Calculated properties

* Au2 Be1 in I4/mmm: r2SCAN heat of formation -0.1 eV/atom
* Ir1 Mn1 Ni1 V1 in Pmmm, uniaxial strain ε = -1% along [100]: MACE-MPA-0 (machine-learned potential) elastic strain energy 0.801 meV/atom, uniaxial stress (+ tensile, − compressive) -1.942 GPa
* Ag2 Cs2 Se4 Ti1 in C222: HSE06 calculated VBM–CBM gap 2.2 eV
* As2 O1 Ti1 Zr1 in C2/m: r2SCAN frequency of the lowest Γ-point optical mode (negative values denote imaginary frequencies) 81.70 cm^-1
* Ga1 La3 O1 in Pm-3m: r2SCAN heat of formation -1.6 eV/atom
* C5 Sb4 in R3c: rVV10 heat of formation 1.3 eV/atom
* moganite (silica) in C2/c, +1.5% (010) biaxial strain: PBEsol frequency of the lowest Γ-point optical mode (negative values denote imaginary frequencies) 50.74 cm^-1, average ε$_{∞}$ 2.415, long-wavelength index of refraction (isotropic average) 1.554; vs experiment: unstrained SiO2 (cristobalite): refractive index = 1.487 (at 589 nm); unstrained SiO2 (phase not stated): electronic permittivity = 2.3 (square of refractive index)
* TaRu2Sb in P4/mmm: PBEsol DOS within ~0.2 eV of E$_{F}$ 0.859 states/eV per atom, mean Fermi velocity ⟨v$_{F}$⟩ 3.791 10⁵ m/s, modulus of rigidity (Hill average) 61.13 GPa, Young's modulus (Voigt–Reuss–Hill average) 169.0 GPa, C11 310.9 GPa, C12 206.2 GPa
* Cs1 Mg1 Rb1 Se2 in I-4m2: PET-OMAD-S (machine-learned potential) heat of formation -0.8 eV/atom
* WNi4 in I4/mmm: LAK (remark: doubtful: it includes the strain energy of another functional's geometry) heat of formation 0.2 eV/atom
* Ag1 Ga1 Sc1 in P-6m2, uniaxial strain ε = +0.75% along [1-100]: PET-MAD-S 1.6 (machine-learned potential) frequency of the lowest Γ-point optical mode (negative values denote imaginary frequencies) 75.54 cm^-1
* S3 Se1 Te1 Zn5 in R3m, -1.5% (10-10) biaxial strain: PET-OMat-S (machine-learned potential) elastic strain energy 3.510 meV/atom, average in-plane stress (tensile positive) -1.682 GPa
* Be4 Hg2 S3 Se3 in P3m1: SevenNet-0 (machine-learned potential) frequency of the lowest Γ-point optical mode (negative values denote imaginary frequencies) 26.05 cm^-1
* nickel metasilicate (NiSiO$_{3}$) in R-3, in the unit cell of NiGeO$_{3}$: MACE-MPA-0 (machine-learned potential) frequency of the lowest Γ-point optical mode (negative values denote imaginary frequencies) 133.7 cm^-1
* Hf2 S5 Sn1 Te1 in P1: PET-MAD-S 1.6+D3(BJ) (machine-learned potential) average volume per atom 24 A^3/atom
* Cd2SSe in I41/amd, at 2 GPa: HSE06 (remark: without LO-TO splitting) ω$_{max}$(Γ) 250 cm^-1
* Al1 Mg1 Ni2 in P4/mmm: AM05 DOS within ~0.2 eV of E$_{F}$ 0.535 states/eV per atom, mean Fermi velocity ⟨v$_{F}$⟩ 4.917 10⁵ m/s, modulus of rigidity (Hill average) 55.95 GPa, Young's modulus (Voigt–Reuss–Hill average) 145.5 GPa, C11 162.5 GPa, C12 100.6 GPa
* Cu1 Ni4 Sc1 in F-43m, at a pressure of 4 GPa: r2SCAN average volume per atom 12 A^3/atom
* scandium oxide (Sc$_{2}$O$_{3}$) in R-3: PBEsol bulk modulus B$_{0}$ 150 GPa; vs experiment: Sc2O3 (Ia-3): bulk modulus = 154 GPa
* chalcopyrite silver gallium sulfide, uniaxial strain ε = +2.4% along [110]: HSE06 calculated smallest direct gap 2.233 eV, elastic strain energy 2.440 meV/atom, uniaxial stress (+ tensile, − compressive) 1.484 GPa; vs experiment: unstrained AgGaS2 (I-42d): band gap = 2.62 eV (298 K)
* Li2GaBTe4 in I-4: r2SCAN (remark: without LO-TO splitting) ω$_{max}$(Γ) 504 cm^-1
* K1 Li6 O6 P1 in R-3m: PBEsol static dielectric constant 9
* Au1 In1 Te2 in P1: optB88-vdW (remark: doubtful: it includes the strain energy of another functional's geometry) heat of formation -0.1 eV/atom
* chalcopyrite copper gallium telluride, uniaxial strain ε = -1.5% along [110]: r2SCAN (remark: without LO-TO splitting) ω$_{max}$(Γ) 208 cm^-1
* Ga3Al2P2Sb3 in R3m, on the lattice of Ga3Al2As2Sb3: PBEsol (remark: without LO-TO splitting) ω$_{max}$(Γ) 396 cm^-1
* Ag1 K3 O2 Rb2 Te1 in Pmm2: RS-DDH calculated VBM–CBM gap 3.7 eV
* LiYAuIn in F-43m: HSE06 calculated VBM–CBM gap 0.2 eV
* WHfMoO6 in P312: PBEsol+DMFT max. long-lived d moment (PM state) 1.632 μ_B, largest instantaneous d-electron local moment 2.199 μ_B, quasiparticle mass enhancement 2.636
* As3 In5 P2 in C2: r2SCAN+D3(BJ)-ATM conduction-band effective mass 0.03 mₑ
* delta-Al3Ni2 in P-3m1, -3% uniaxial strain along [11-20]: r2SCAN a 4.008 angstrom, length of lattice vector c 4.885 angstrom, mass density 4.949 g/cm³, mean nearest-neighbour distance 2.403 angstrom, shortest bond length from Ni to its first coordination sphere 2.382 angstrom, d$_{max}$ from Ni to its first coordination shell 2.755 angstrom; vs experiment: unstrained Al3Ni2 (P-3m1): density = 4.9 g/cm³; unstrained Al3Ni2 (δ, hP5, P-3m1): a = 4.04 Å
* Al2 N4 Sn1 Zn1 in I-4: MACE-MPA-0 (machine-learned potential) C44 129.8 GPa, ν$_{H}$ 0.287, isotropic aggregate V$_{P}$ 7.577 km s⁻¹, v$_{t}$ (polycrystal) 4.140 km s⁻¹, θ$_{D}$ from the mean sound velocity 597.2 K
* Al1 Zn3 in C2/m: HISS (remark: without LO-TO splitting) ω$_{max}$(Γ) 282 cm^-1